Calculated properties

| Compound | Symmetry | Case | Theory | Remark | Result |
|---|---|---|---|---|---|
| h-BN | P63/mmc | C on N's site next to C on N's site, at the measured lattice, charge +1, spin 1/2, about C2v symmetry, nucleus: B with 3 N at 1.43 to 1.46 Å, 2.92 Å from the atom with the most spin, mean of 2 alike | HSE06 hybrid DFT | - | quadrupole coupling eQVzz/h of ¹¹B 3.78 MHz; field-gradient asymmetry η 0.09; net spin on the atom (in its Voronoi cell) 0.008 electrons; net p spin on the atom (in its PAW sphere) 0.004 electrons |
| (2×1) Si$_{0.5}$Ge$_{0.5}$(100) with one hydrogen atom chemisorbed on each atom of the surface dimers | - | etch step (*Ge)(*Si)(*SiH)GeH + H2O(g) → (*Si)(*SiH)GeH(OH) + *GeH (H2O breaking the Ge-Ge back bond), Ge bound before reaction to one H (1.54 Å), two Si (2.40 and 2.46 Å) and another Ge (2.44 Å), of which the 2.44 Å bond breaks, 1.22 nm² in-plane cell | HSE06-D3(BJ)//r2SCAN+rVV10 | r2SCAN+rVV10 missed its lab check on barriers; one random arrangement of the alloy | activation barrier (from the adsorbed state) 1.90 eV; transition-state energy (relative to the separated reactants) 1.67 eV; reverse barrier 0.71 eV; overall barrier (largest rise from any state to a later one) 1.90 eV |